Simulation summary

Within HSE06 hybrid DFT, CuMg2GaS4 (I-4) is found to have a calculated smallest direct gap of 2.965 eV and a hole mass (harmonic mean over directions) of 0.823 m_e.
Within HSE06 hybrid DFT, Al2BP3 (Imm2) (+2.25% biaxial strain in the (001) plane, other dimensions held) is found to have a calculated smallest direct gap of 2.002 eV.